DFT results

DFT-r2SCAN gives L12 PtAu3 in Pm-3m (element: Pt) an average Pt 4f7/2 screening shift of 0.48 eV.